First-principles data

Calculations on the recoil ejection of SH from the surface of Ge(100)-(2×1), with one SH and one H on each dimer, and every SH on the same side of the row (COM kick to SH along the outward normal, E_recoil = 3.325 eV, 1 S-Ge bond to slab, group's S at depth 0.23 Å from topmost atom, A_cell = 1.28 nm², T = 0 K, one run) with r2SCAN molecular dynamics yield an E_kin,⊥(SH) at t = 13.09 fs of 2.57 eV, an E_kin,⊥(SH) at t = 26.08 fs of 1.72 eV, an E_kin,⊥(SH) at t = 45.88 fs of 0.90 eV, an E_kin,⊥(SH) at t = 70.08 fs of 0.52 eV and an E_kin,⊥(SH) at t = 103.08 fs of 0.30 eV.